α-cristobalite SiO2(101) with 4.9 single silanols per nm², band of the rock of CH3 bonded to C (mixed with the C-C stretch of CH3 bonded to C; 2 modes per cell) at the reacting site after the step O-SiMe3* + SiH2(NEt2)2 → O-SiH2(NEt2)* + SiMe3(NEt2) (earlier: SiMe3(NMe2) binds at O-H and loses NMe2 as HNMe2), 1.6 nm² cell; r2SCAN+rVV10 (remark: such values missed their lab check in r2SCAN+rVV10; the product may have lower forms); harmonic band position averaged over modes with intensities as weights 1111 cm^-1